tetragonal Ba4Bi2O (I4mm, #107) by a switching path (energies and Berry phases in r²SCAN) -> intrinsic coercive field 3.7 MV/cm
tetragonal CdBeS2 (I-42d, #122) by a symmetry test for polarity (on r²SCAN's structure) -> intrinsic coercive field 0 MV/cm